With r²SCAN on HSE06 geometries, we obtain for a complex of substitutional Hf on the In site and interstitial O (Hf_In–Oᵢ) in monoclinic InGaZnO₄ in P2/m, no. 10 (Ga and Zn ordered in rows, charge +2, spin 1/2, on the In site with 6 O at a mean 2.19 Å, about Cs symmetry, nucleus: Hf with 7 O at 2.04 to 2.30 Å, part of the defect, 2.3 Å from the atom with the most spin) a Voronoi spin population of the atom of -0.006 electrons.
With RPBE//rev-vdW-DF2, we obtain for O₂(a) → 2 O(a) over Ru(0001) predosed with O to 11.8 atoms/nm² (1.02 nm² cell) a forward barrier E_a,fwd, referenced to the adsorbed reactant of 0.19 eV and a reverse activation barrier from the separately adsorbed products of 2.75 eV.
With rev-vdW-DF2, we obtain for Al(N(CH3)2)Cl adsorbed on Al/Ir-terminated IrAl(110) (remark: this method missed its lab check) an E_f [Al(s)/CH₄(g)/NH₃(g)/HCl(g)/H₂(g) references] of -2.08 eV.
With PBEsol ΔSCF on r²SCAN+rVV10 geometries, we obtain for a Hf atom (bonded to 4 Cl, and to Al of the surface) of intact adsorbed HfCl4 on clean RuAl(110) (coverage 1.00 per nm²) (remark: its lab check passed, but had no case like this; its calibration, in a metal, may not carry over; at best metastable, as a reacted form is lower; less sure for a transition metal in a compound) a Hf 4f7/2 core-level binding energy relative to E_F (calibrated against one experimental peak) of 15.40 eV.
With ωB97M-V/SMD//B3LYP-D4, we obtain for the second transition state in the aqueous cleavage of the Si-H bond of Si(SiH3)F2-H (a cluster model of silicon) by water (3 further explicit waters, in pure water, associative path; at this point: Si-H breaks and H transfer) a Wiberg bond index (WBI) for the Si-H bond to the departing group of 0.34, an IAO-derived charge of the silicon center of 1.50 e and a leaving-hydrogen IAO charge of -0.27 e.
With ωB97X-D3(BJ), we obtain for gaseous RhFCl2⁺ (quartet, cation of: dichlorofluororhodium) (remark: a ground state's spin is unsure) a harmonic vibrational wavenumber (mode 1 of 6, in increasing order) of 127 cm⁻¹, a harmonic vibrational wavenumber (mode 2 of 6, in increasing order) of 128 cm⁻¹, a harmonic vibrational wavenumber (mode 3 of 6, in increasing order) of 162 cm⁻¹, a harmonic vibrational wavenumber (mode 4 of 6, in increasing order) of 464 cm⁻¹, a harmonic vibrational wavenumber (mode 5 of 6, in increasing order) of 477 cm⁻¹ and a harmonic vibrational wavenumber (mode 6 of 6, in increasing order) of 727 cm⁻¹.
With r²SCAN+rVV10, we obtain for polar orthorhombic (Pca21) HfO2 with Y on 12.5% of the cation sites, Si on 6.25% of the cation sites and compensating vacancies on 3.12% of the O sites (stress-free, one quasi-random Hf26Y4Si2O62 cell, uniform polarization reversal through the tetragonal structure) (remark: not checked against measurements; the polar phase is strongly distorted; the tetragonal structure is distorted; the reversed state isn't stable) a barrier for reaching the tetragonal structure of 10.4 meV per formula unit.
Calculations on the reaction Hf-O + NH3 → Hf-NH2 + H-O of one molecule with one Hf-O bond in HfSiO₄ (amorphous) (at one 2.16 Å bond picked as typical, with the attacked Hf bonded to 7 O, and the leaving O to 3 Hf at angles of 90° and 147° to the bond) with transition-state theory on r²SCAN+rVV10 (remark: not checked against measurements; a learned potential made the glass; other bonds change too; the search is unsure in glasses with a metal; the attacked bond doesn't fully break; no tunnelling or back reaction) yield a base-10 logarithm of the per-bond reaction rate in s⁻¹ under equilibrium with the gas phase (p = 1 bar, T = 400 °C) of -4.9 and a base-10 logarithm of the per-bond reaction rate in s⁻¹ under equilibrium with the gas phase (p = 1 bar, T = 900 °C) of -0.8.
With DFT-PBEsol, we obtain for atomic sulfur adsorbed on the (111) surface of cubic Ni in Fm3̄m, no. 225 (unreconstructed, with the B step (close-packed, with a triangular microfacet), on the vicinal (332) surface with terraces 11.3 Å wide, one S per 7.3 Å of step, with S in the terrace's middle, in an hcp hollow, bonded to 3 Ni of the terrace) a S magnetic moment of 0.0 Bohr magnetons.
Calculations on the reaction MoCl5 → MoCl4* + Cl* at a full inhibitor layer of dichlorodimethylsilane (bound by SiMe2Cl2 → SiC2H6* + 2 Cl*; 2.0 per nm²), less one molecule per cell, on bare tungsten(110) (1.48 nm² cell) with optB88-vdW//r²SCAN+rVV10 (remark: not checked against measurements; from a constrained structure, not a true saddle; the inhibitors move aside, over an unknown barrier) yield an energy of the transition state with respect to the separated reactants of -5.69 eV, an activation barrier from the adsorbed state of 0.36 eV and a change in transition-state energy on inhibition, inhibited minus uninhibited, most favourable site on each surface of 0.30 eV.
Calculations on the gas-phase ion-pair formation e⁻ + Ru(chd)(CO)3 → Ru(CO)3⁻ + chd⁺ + e⁻ (chd: 1,3-cyclohexadiene) with B2GP-PLYP-D3(BJ)//ωB97X-D3(BJ) (remark: not checked against measurements) yield a thermochemical threshold at 0 K of 9.02 eV.
Calculations on orthorhombic TaNiTe₂ in Pmna, no. 53 (r2SCAN structure, axes c < b < a) with r²SCAN + Boltzmann transport with a constant mean free path (remark: not checked against measurements; without dispersion, so weakly bound layers or chains may lie too far apart) yield a three-axis average of the transverse orbital MR at a field-mean free path product of 100 T nm of 2.7 %, a three-axis average of the transverse orbital MR at a field-mean free path product of 1000 T nm of 63 %, an orbital contribution to the longitudinal magnetoresistance at Bλ = 100 T nm, averaged over x, y and z of 0.62 % and an orbital contribution to the longitudinal magnetoresistance at Bλ = 1000 T nm, averaged over x, y and z of 10 %.
With HSE06 on r²SCAN+rVV10 geometries, we obtain for polar orthorhombic HfO₂ (space group 29) with cation-site Sr at 3.12% and compensating O vacancies on 1.56% of the O sublattice ((111) film at -1% biaxial strain, one quasi-random Hf31SrO63 cell, lowest unconstrained path found for polarization reversal in 32 formula units) a calculated bandgap energy (at the transition state) of 5.42 eV.
With HSE06 on r²SCAN geometries, we obtain for bulk SiGe (F-43m) in which Sn substitutes for 6.25% of the Ge (N_Sn = 1.5×10²¹ cm⁻³) (ordered alloy, periodic array of neutral dopants, at the undoped r2SCAN lattice, no spin-orbit coupling) (remark: not checked against measurements) a number of delocalized host-band carriers per dopant atom of 0.00, a calculated host E_g without dopants of 1.091 eV and an energy separation of filled and empty bands in the doped crystal at the calculated k-points of 1.049 eV.
Calculations on polar Pca2₁ HfO₂ with cation-site fractions of 3.12% Al and 3.12% Ta (stress-free, one quasi-random Hf30AlTaO64 cell, lowest unconstrained path found for polarization reversal in 32 formula units) with DFT (LDA) (remark: not checked against measurements) yield a switching barrier E_b of 57.7 meV per formula unit.
With DFT-PBEsol, we obtain for the band of the symmetric N-H stretch of weakly hydrogen-bonded NH2 bonded to Si (the lower in wavenumber of 2 such; 4 modes per cell) on α-cristobalite SiO2(101) with 4.9 NH2 per nm² (1.6 nm² cell) (remark: not checked against measurements; one of several forms of this termination) an out-of-plane IR intensity per cell of 13 km/mol.
Calculations on a free-standing [110] nanowire (d = 1.65 nm) of tetragonal MoSi₂ in I4/mmm, no. 139 (72 atoms per repeat, as Mo24Si48) with RPBE on rescaled r²SCAN geometries (remark: not checked against measurements) yield an E − E_bulk per atom at 0 K of 0.442 eV per atom and an excess energy per unit nominal surface area at 0 K of 2.14 J/m^2.
With harmonic transition-state theory on optB88-vdW//rev-vdW-DF2, we obtain for the reaction SiClN(CH₃)₂(a) → SiN(CH₃)₂(a) + Cl(a) on IrSi(011), Si termination, b < a < c axis convention (remark: the same calculation in rev-vdW-DF2 missed its lab check on barriers) a log10(k_f/s⁻¹) at 200 °C of 5.0, a log10(k_f/s⁻¹) at 300 °C of 6.3, a log10(k_f/s⁻¹) at 400 °C of 7.3 and a log₁₀(k_−1/s⁻¹), reverse step, per site with θ = 1 for each reacting adsorbate, T = 300 °C of 8.9.
Calculations on the gas-phase reaction WCl(NH2)5 → WCl(NH2)4 + NH2 with ωB97M(2)//PBE0-D3(BJ) (remark: not checked against measurements) yield a bond strength as the dissociation enthalpy at T = 298 K of 207.9 kJ mol⁻¹.
With DD-PBE0, we obtain for oxygen vacancy (V_O) in amorphous indium gallium zinc oxide with In:Ga:Zn = 4:2:3 (168-atom sample no. 4) (remark: a learned potential made the glass; not checked against measurements) a migration energy for long-range transport measured from the global-minimum site, charge state +2 of 1.32 eV.
Calculations on the reaction Sc(MeCp)3(g) + 3 Al(C2H5)3(g) → Al3Sc(s) + 3 cyclo[C(CH2)CHCHCHCH](g) + 9 C2H4(g) + 6 H2(g) with optB88-vdW//rev-vdW-DF2 (remark: this method missed its lab check, putting depositions too far uphill) yield a ΔE_rxn (electronic) of 13.62 eV, a reaction free energy at 200 °C with each gas at 1 bar of 3.10 eV, a reaction free energy at 300 °C with each gas at 1 bar of 1.27 eV and a reaction free energy at 400 °C with each gas at 1 bar of -0.54 eV.
Calculations on Rh(CH₂CHCHCH₂)* + O* → Rh* + CH₂CHCHCH₂O* on Rh(111) with rev-vdW-DF2 (remark: the saddle is only one stage's, and another may be higher; DFT didn't follow the whole path) yield a stretched Rh-C bond length in the TS geometry (bond breaking) of 2.15 Å, a d(C–O) at the transition state for the incipient bond of 1.95 Å, an absolute value of the transition-state imaginary frequency, frozen slab of 418 cm⁻¹, a net atomic Bader charges summed over the adsorbate in the transition state of -0.65 e and a ZPE correction to E_a,fwd of -0.07 eV.
Calculations on the reaction CHF₂CF₂(g) → CHF₂CF(g) + F(g) (parent molecule: 1,1,2,2-tetrafluoroethyl radical) with CCSD(T)//ωB97X-D3(BJ) (remark: not checked against measurements) yield a BDE at 0 K of 4.70 eV.
With PBEsol on r²SCAN geometries, we obtain for rhodium interstitial in amorphous Ru₇₂B₂₈ (relaxed from the largest voids, mean over sites) (remark: the same calculation in r2SCAN missed its lab check; a learned potential made the glass; other atoms move most in some hops; single hops understate the barrier to diffusion) a smallest single-jump activation barrier of 1.60 eV.
Calculations on gaseous NF (name: nitrogen monofluoride) with B2GP-PLYP-D3(BJ)//ωB97X-D3(BJ) (remark: not checked against measurements) yield a vertical IP of 12.74 eV, an adiabatic IP of 12.30 eV, an adiabatic EA of 0.16 eV and an E(neutral) − E(anion) at the anion's equilibrium geometry of 0.52 eV.
Calculations on Ca3Ag2Al7 in R-3m (r2SCAN structure) with LAK + Boltzmann transport with a constant mean free path (remark: not checked against measurements) yield a three-axis average of the transverse orbital MR at a field-mean free path product of 100 T nm of 2.9 %, a three-axis average of the transverse orbital MR at a field-mean free path product of 1000 T nm of 62 %, an orbital contribution to the longitudinal magnetoresistance at Bλ = 100 T nm, averaged over x, y and z of 1.2 % and an orbital contribution to the longitudinal magnetoresistance at Bλ = 1000 T nm, averaged over x, y and z of 20 %.
Calculations on the aqueous cleavage of the Si-Si bond of SiH3-SiH3 (a cluster model of silicon) by HF with HCl (3 further explicit waters, etchant at 1 mol/L, its parts already together, direct path with no adduct) with r²SCAN-D4/SMD//B3LYP-D4 (remark: this method missed its lab check) yield a Gibbs free energy of the reactant complex relative to the separated reactants at 25 °C of 32.0 kJ mol⁻¹, a transition-state free energy relative to infinitely separated reactants at 25 °C (Si–F bond forms as Si–Si bond breaks, with 2 H transfers) of 114.3 kJ mol⁻¹ and a ΔG_PC relative to isolated reactants (T = 25 °C) of -53.4 kJ mol⁻¹.
Calculations on one H2 molecule in hydrogenated amorphous silicon carbonitride (SiCN:H) with 21% H (modelled as Si46N32C26H28) with rev-vdW-DF2 on r²SCAN+rVV10 geometries (remark: not checked against measurements; the glass is a bond-switching model; for the intact gas, which may also react with the glass) yield an E(host + gas) − E(host) − E(free gas) at the most stable site (median of 5 cells) of -0.17 eV.
Calculations on an isolated pair of neutral V and Re atoms (lowest electronic state found, relative to the separate atoms) with scalar-relativistic CCSD(T) (remark: not checked against measurements; lacks spin-orbit coupling, which matters here; less sure, as one determinant describes the pair poorly) yield a two-body interaction energy at 1.8 Å separation of -2.733 eV.
Calculations on substitutional B on the O site (B_O) in orthorhombic HfZrO₄ in Cmmm, no. 65 (on the 4j site with 2 Hf + 1 Zr neighbours at a mean 2.10 Å) with r²SCAN with HSE06 band edges (remark: a further charge may be stable) yield an upper limit of the stable charge-state range of 5 e and a lowest stable net charge of -3 e.
With scalar-relativistic CCSD(T), we obtain for the isolated neutral Kr–Pb diatomic system (lowest electronic state found, classical scattering by the repulsive part of the potential, by centre-of-mass energy) (remark: not checked against measurements) a transport cross section at 100 eV of 5.65 Å², a transport cross section at 300 eV of 3.53 Å², a transport cross section at 1000 eV of 2.00 Å² and a transport cross section at 3000 eV of 1.09 Å².
Calculations on interstitial O (Oᵢ) in baddeleyite-type HfO₂ (net spin 1 μB at charge -1 and 0 μB at charge -2) with HISS (remark: one charge is never the lowest (negative U); this method missed its lab check) yield a double acceptor level (-2/-1) above E_v of 2.63 eV and a double acceptor level (-2/-1) below E_c of 3.95 eV.